Compound  Space group  Case  Functional  Remark  Result
a 4-atom Nb cluster on α-cristobalite SiO2(101) with 4.9 F per nm²  -  lowest form found, unreacted with the surface  GGA-PBEsol  the same calculation in r2SCAN+rVV10 missed its lab check; rests on an intact structure that is metastable against reacting with the surface; the program warned about an electronic state  average energy per atom needed to remove all atoms of the cluster from the surface to vacuum as free atoms 4.44 eV
slab model of the monoclinic HfO2 (011) surface (P21/c, free-standing, 8 cation layers)  -  top and bottom surfaces each with 1 × (3 O exchanged for 2 N) per 37 Å² cell  r²SCAN+rVV10  not checked against measurements  interlayer relaxation between cation layers 1 and 2 relative to the bulk (numbered from the surface, averaged over both faces) -10.1 %; interlayer relaxation between cation layers 2 and 3 relative to the bulk (numbered from the surface, averaged over both faces) -0.7 %; interlayer relaxation between cation layers 3 and 4 relative to the bulk (numbered from the surface, averaged over both faces) 0.0 %
a-Nb2O5  -  reaction Nb-O + H2S → Nb-SH + H-O of one molecule with one Nb-O bond, averaged over 3 representative bonds  rev-vdW-DF2 on r²SCAN+rVV10 geometries  the same calculation in r2SCAN+rVV10 missed its lab check on reaction energies; a learned potential made the glass; the search is unsure in glasses with a metal; many such bonds gave no path; at some sites the attacked bond doesn't fully break  ΔE_rxn (vs. free molecule + empty glass, negative = favourable) 0.55 eV
H/Si0.5Ge0.5(100)-(2×1) at a coverage of one H on each dimer atom  -  etch step H2O2(g) → H2O (near the surface, with no covalent bond to it) + O (on the site's neighbour Ge and a further Ge), with the surface's Ge-Ge parted (the first reaction of H2O2 near the Si-Ge back bond of (*Ge)(*GeH)(*Si)SiH), near the site: one Ge that starts bonded to Si at 2.40, Ge at 2.43, Ge at 2.45 and Ge at 2.45 Å, 1.22 nm² cell  RPBE//r²SCAN+rVV10  r2SCAN+rVV10 missed its lab check on barriers; a structure isn't fully relaxed; another bond may react more easily; one random arrangement of the alloy  ΔE‡_rev 2.08 eV
the reaction CH3CH2I* → CH2CH2I* + H* on Mo(110) precovered with 1.1 PhMe per nm²  -  1.75 nm² cell  r²SCAN+rVV10//rev-vdW-DF2  the same calculation in rev-vdW-DF2 missed its lab check on clean surfaces' barriers; the path may rise further; only an estimate, as no saddle converged; further bonds break past the saddle  energy barrier for the surface reaction from the adsorbed initial state 0.09 eV
amorphous Al2O3 on an amorphous In3GaZn2O8 substrate  -  O atom (bonded to 2 Al at 1.75 to 1.91 Å and 1 In at 2.21 Å; 2.5 Å from the defect's centre; 0.9 Å into the amorphous Al2O3 from the interface) at an O vacancy (charge 0; 0.1 Å into the amorphous In3GaZn2O8 from the interface) in a stack  HSE06 ΔSCF  atoms' shifts narrowly missed their lab check; one small model of the interface; not converged with the cell's size  O 1s XPS peak shift toward higher binding energy from the average position inside the amorphous Al2O3 before the defect is introduced -0.50 eV
the reaction SiBr3Cl* → SiBr3* + Cl* on Si-terminated hexagonal MoSi2(10-11)  -  -  harmonic transition-state theory on rev-vdW-DF2  this method missed its lab check on barriers; the surface itself rearranges  log10 k_fwd (s⁻¹) at 200 °C 4.2; log10 k_fwd (s⁻¹) at 300 °C 5.7; log10 k_fwd (s⁻¹) at 400 °C 6.8; log10 of the backward rate constant in site⁻¹ s⁻¹ at 300 °C and unit coverages -2.4; log10 of the reactive sticking coefficient at 300 °C -7.1
amorphous oxide of In and Ga in the atomic ratio 1:2  -  O atom (bonded to 3 In and 1 Ga at 1.98 to 2.37 Å), quenched sample no. 7, free of defects  HSE06 on r²SCAN geometries  such values missed their lab check; a learned potential made the glass  ¹⁷O C_Q 3.37 MHz
c-CH2CH2CH2CH2CH2 adsorbed on HfSi(210) with Si termination (cell axes b < c < a)  -  -  detailed balance with unit sticking on r²SCAN+rVV10//rev-vdW-DF2  the same calculation in rev-vdW-DF2 missed its lab check on binding energies  desorption rate constant at 200 °C, log10(k/s⁻¹) 9.9; desorption rate constant at 300 °C, log10(k/s⁻¹) 11.0; desorption rate constant at 400 °C, log10(k/s⁻¹) 11.7
first-order saddle point along the gas-phase silylation pathway from WOCl4 + Si2Cl6 to WO(SiCl3)Cl3 + SiCl4  -  on the S = 0 spin surface  ωB97X-D3(BJ)  -  forming Si–Cl bond length 2.12 Å; MBO of the forming Si–Cl bond 0.93
CH3 loss from Si(CH3)3(OC(CH3)(CHC(CH3)(O)))* to give Si(CH3)2(OC(CH3)(CHC(CH3)(O)))* and CH3* on Ni(111)  -  -  r²SCAN+rVV10//rev-vdW-DF2  the same calculation in rev-vdW-DF2 missed its lab check  energy barrier for the surface reaction from the adsorbed initial state 1.12 eV; transition-state energy referenced to the vapor-phase reactant -1.37 eV
C  Fd-3m  Pt on C's site, net spin 0 μB at charge 0 and 1 μB at charge -1, in a metastable form at charge -1  HSE  the spin is unsure  trap level E_t − E_v (0/−) 3.95 eV; trap depth E_c − E_t (0/−) 1.35 eV